Calculated properties

r²SCAN+rVV10 run on ScAlTe3 [Ama2] finished: exfoliation energy (E_exf) = 9.9 meV/Å², exfoliation energy = 28 meV/atom, E_exf (lower-energy stacking) = 15.6 meV/Å², ionisation energy of the monolayer = 5.42 eV
r²SCAN+rVV10 run on Br₂ClIr [C2/m] finished: exfoliation energy (E_exf) = 14.4 meV/Å², exfoliation energy = 61 meV/atom, E_exf (lower-energy stacking) = 14.8 meV/Å²
r²SCAN+rVV10 run on Hf(SeO3)2 [R3] finished: exfoliation energy (E_exf) = 15.5 meV/Å², exfoliation energy = 38 meV/atom, ionisation energy of the monolayer = 6.23 eV
r²SCAN+rVV10 run on AgF₅Te [Pnma] finished: exfoliation energy (E_exf) = 25.7 meV/Å², exfoliation energy = 45 meV/atom, ionisation energy of the monolayer = 6.99 eV, single-layer electron affinity = 3.11 eV
r²SCAN+rVV10 run on Ca₂Co [C2/m] finished: exfoliation energy (E_exf) = 57.7 meV/Å², exfoliation energy = 230 meV/atom, single-layer electronic density of states at the Fermi energy = 0.45 per eV per atom, work function W of the 2D sheet = 2.99 eV, vertical distance between the top and bottom atoms of a layer = 4.78 Å
r²SCAN+rVV10 run on Ag₂Br₈Pd [C2/m] finished: exfoliation energy (E_exf) = 10.9 meV/Å², exfoliation energy = 67 meV/atom, E_exf (lower-energy stacking) = 11.4 meV/Å², ionisation energy of the monolayer = 6.77 eV
r²SCAN+rVV10 run on Au₂F₈Pd [C2/m] finished: exfoliation energy (E_exf) = 24.1 meV/Å², exfoliation energy = 93 meV/atom, ionisation energy of the monolayer = 7.74 eV
r²SCAN+rVV10 run on Ge₂Sb₂Te₅ [P3̄m1] finished: exfoliation energy (E_exf) = 20.2 meV/Å², exfoliation energy = 35 meV/atom, ionisation energy of the monolayer = 4.92 eV
r²SCAN+rVV10 run on BBaRu [P4/nmm] finished: exfoliation energy (E_exf) = 40.8 meV/Å², exfoliation energy = 111 meV/atom, single-layer electronic density of states at the Fermi energy = 0.70 per eV per atom, work function W of the 2D sheet = 2.85 eV, single-layer total magnetization = 0.81 μB per formula unit
r²SCAN+rVV10 run on AsHf₂SiTe₂ [P4̄m2] finished: exfoliation energy (E_exf) = 25.5 meV/Å², exfoliation energy = 58 meV/atom, single-layer electronic density of states at the Fermi energy = 0.21 per eV per atom, work function W of the 2D sheet = 4.51 eV, vertical distance between the top and bottom atoms of a layer = 6.86 Å
r²SCAN+rVV10 run on FTl [P4/nmm] finished: exfoliation energy (E_exf) = 20.6 meV/Å², exfoliation energy = 68 meV/atom, ionisation energy of the monolayer = 6.11 eV
r²SCAN+rVV10 run on MoTe₆V₂ [C2/m] finished: exfoliation energy (E_exf) = 22.2 meV/Å², exfoliation energy = 82 meV/atom, ionisation energy of the monolayer = 4.87 eV
r²SCAN+rVV10 run on Ca₂Cl₂Se [R3̄m] finished: exfoliation energy (E_exf) = 10.6 meV/Å², exfoliation energy = 31 meV/atom, E_exf (lower-energy stacking) = 12.0 meV/Å², ionisation energy of the monolayer = 6.74 eV
r²SCAN+rVV10 run on ScSe₃Sn [Cmc2₁] finished: exfoliation energy (E_exf) = 15.8 meV/Å², exfoliation energy = 42 meV/atom, E_exf (lower-energy stacking) = 17.1 meV/Å², single-layer electronic density of states at the Fermi energy = 0.18 per eV per atom, work function W of the 2D sheet = 5.52 eV
r²SCAN+rVV10 run on Se₄TaTi [C2/m] finished: exfoliation energy (E_exf) = 22.6 meV/Å², exfoliation energy = 81 meV/atom, single-layer electronic density of states at the Fermi energy = 0.37 per eV per atom, work function W of the 2D sheet = 5.07 eV, vertical distance between the top and bottom atoms of a layer = 3.18 Å
r²SCAN+rVV10 run on TaTe₃ [Cmcm] finished: exfoliation energy (E_exf) = 28.7 meV/Å², exfoliation energy = 114 meV/atom, single-layer electronic density of states at the Fermi energy = 0.43 per eV per atom, work function W of the 2D sheet = 4.93 eV, vertical distance between the top and bottom atoms of a layer = 4.42 Å